With PBEsol, we obtain for substitutional Sn on the Ti site in alpha-Ti₂O₃ (dopant: Sn, 25%) (remark: doubtful) a density of states within about 0.4 eV of the Fermi level of 0.683 states/eV per atom.

With PBE, we obtain for Fe₇Co (Im3̄m) a density of states within about 0.4 eV of the Fermi level of 0.859 states/eV per atom, a spin polarisation near the Fermi level of 14.36 % and a largest spin moment on one atom of 2.328 μB.

Calculations on substitutional N on the O site (5-fold site) in Sr₂HfRuO₆ (C2/m) (dopant: N, 16.7%) with PBEsol yield a density of states within about 0.4 eV of the Fermi level of 0.420 states/eV per atom, a spin polarisation near the Fermi level of 11.09 %, a net spin moment of the cell of 1.407 μB and a largest spin moment on one atom of 0.777 μB.

Calculations on a neutral Si-on-Ge antisite (site 1 of 3) in Si2CGe (P3m1) (36-atom cell) with PBEsol yield a density of states within about 0.4 eV of the Fermi level of 0.193 states/eV per atom.

Calculations on TaW2SnSe3S5 (P3m1) with LDA yield a density of states within about 0.4 eV of the Fermi level of 0.327 states/eV per atom.

Calculations on Cl substituting for S (site 2 of 5) in Ti3S5Se (P3m1) (1 in 20) with r²SCAN+D3(BJ) yield a density of states within about 0.4 eV of the Fermi level of 0.223 states/eV per atom.

Calculations on substitutional S on the N site in Ga₂NP (P3m1) (11.1% S-doped, under -2% (0001) epitaxial strain) with PBE yield a density of states within about 0.4 eV of the Fermi level of 0.085 states/eV per atom.

With TPSS, we obtain for ordered W₀.₅Mo₀.₅ (Amm2) a density of states within about 0.4 eV of the Fermi level of 0.552 states/eV per atom.

With LDA, we obtain for ordered Hf₀.₅Zr₀.₅SeTe (P2/m) a density of states within about 0.4 eV of the Fermi level of 0.260 states/eV per atom.

Calculations on Hf₃NbN₄ (Pm3̄m) with LAK yield a density of states within about 0.4 eV of the Fermi level of 0.377 states/eV per atom.

With PBE, we obtain for a nanosheet of Nb₂SnPtS₈ a density of states within about 0.4 eV of the Fermi level of 0.440 states/eV per atom.

With rSCAN, we obtain for substitutional Pt on the Ni site (site 2 of 2) in CoNi₃Si₈ (C2/m) (1 out of 9) a density of states within about 0.4 eV of the Fermi level of 0.174 states/eV per atom.

With AM05, we obtain for substitutional Al on the In site in Na₃AgIn₂ (Fd3̄m) (1 out of 8) (remark: doubtful) a density of states within about 0.4 eV of the Fermi level of 0.340 states/eV per atom.

Calculations on WSnTeSe3 (C2/m) with PBEsol yield a density of states within about 0.4 eV of the Fermi level of 0.440 states/eV per atom.

Calculations on a neutral missing Sn atom in A15 Zr₃Sn (simulation box of 32 atoms) with PBEsol yield a density of states within about 0.4 eV of the Fermi level of 1.269 states/eV per atom.

Calculations on a neutral missing C atom (site 1 of 3) in GeSi₃C₃Sn (P3m1) ((0001) biaxial strain ε = -1.5% (indexed on the ordered crystal's axes), 32 atoms per cell) with PBEsol yield a density of states within about 0.4 eV of the Fermi level of 0.143 states/eV per atom.

Calculations on TiNi2Al3 (P-3m1) with LAK yield a density of states within about 0.4 eV of the Fermi level of 0.715 states/eV per atom.

With PW91, we obtain for Ti₃Co₃SiGe₂ (P6̄) a density of states within about 0.4 eV of the Fermi level of 0.785 states/eV per atom, a spin polarisation near the Fermi level of 1.11 % and a largest spin moment on one atom of 0.057 μB.

With PBEsol, we obtain for a sheet of Ta3NbS8 (remark: doubtful) a density of states within about 0.4 eV of the Fermi level of 0.599 states/eV per atom.

Calculations on a neutral Nb-on-Sb antisite defect in Nb₆BiSb (Pm3̄) (simulation box of 32 atoms) with PBE yield a density of states within about 0.4 eV of the Fermi level of 0.719 states/eV per atom.

Calculations on a neutral missing Ge atom in Si₄C₃Ge (Amm2) (simulation box of 32 atoms) with LAK yield a density of states within about 0.4 eV of the Fermi level of 0.085 states/eV per atom.

Calculations on a neutral As-on-Pt antisite in PtAs2 (P-3m1) (27-atom cell) with PBE yield a density of states within about 0.4 eV of the Fermi level of 0.446 states/eV per atom.

Calculations on substitutional As on the Si site in B2 RuSi (1 out of 16) with PW91 yield a density of states within about 0.4 eV of the Fermi level of 0.192 states/eV per atom.

Calculations on CaAs₃ (C2/m) with PBEsol yield a density of states within about 0.4 eV of the Fermi level of 0.162 states/eV per atom.